{"compound": "Cu_2/TiO2(110) (rutile, clean surface)", "system": "not reacted with the substrate", "method": "GGA-PBEsol", "remark": "the same calculation in r2SCAN+rVV10 missed its lab check; the heaped form may be barely stable, or a saddle; depends on the slab's thickness", "energy of the heaped or upright form less the flat-lying form [eV]": 1.12}
{"compound": "clean C54-TiSi2(001)", "system": "reaction Hf(NMe2)4 → Hf(NMe2)3* + NMe2* (Hf(NMe2)4 = tetrakis(dimethylamido)hafnium), surface cell area 1.57 nm²", "method": "r2SCAN+rVV10", "remark": "the slab has a lower form", "qB(reacting Hf, TS) from Bader charge analysis [e]": 2.14, "qB(reacting N, TS) from Bader charge analysis [e]": -1.21}
{"compound": "SiO2 on Si0.75Ge0.25(001) pseudomorphic to Si", "system": "Si dangling bond (backed by two Si and one Ge, a model of the Pb1 centre) near the interface, 1.0 Å into the Si0.75Ge0.25 from interface 1, total charge 0, reaction: Si-H + H2O → Si-OH + H2", "method": "HSE06 + transition-state theory with a kT/h prefactor", "remark": "one path at one site in one model; the products have a lower arrangement; not checked against measurements", "log10 of the backward rate constant in s⁻¹, including ZPE correction, at 125 °C": -5.5, "log10 of the backward rate constant in s⁻¹, including ZPE correction, at 400 °C": 2.2}
{"compound": "polar Pca2₁ phase of ZrO2 with 3.12 cat.% Ga and 3.12 cat.% Ta", "system": "fully relaxed Zr30GaTaO64 supercell, one special quasi-random structure", "method": "r2SCAN+rVV10", "orientationally averaged static dielectric constant, clamped cell": 25.6, "static k value along the long a-axis at fixed strain": 21.4, "static dielectric constant along b at fixed strain": 27.6, "clamped static relative permittivity along the polar axis c": 27.8}